zirconium nitride fluoride (ZrNF) (F-43m); PBE; calculated Eg^dir: 3.817 eV